Formula	Case	Functional	Remark	Upper bound on log10(k∞/s⁻¹) at 200 °C	Upper bound on log10(k∞/s⁻¹) at 300 °C	Upper bound on log10(k∞/s⁻¹) at 400 °C
gas-phase reaction Zr(CH2SiMe3)(NMe2)3 → Zr(NMe2)3 + CH2SiMe3	-	a collision-limit estimate on ωB97M(2)//PBE0-D3(BJ)	not checked against measurements	-15.4	-9.1	-4.7
gas-phase reaction ZrCl3(hmds) → ZrCl3 + hmds	hmds: bis(trimethylsilyl)amido	a collision-limit estimate on ωB97M(2)//PBE0-D3(BJ)	not checked against measurements	-29.8	-21.0	-14.8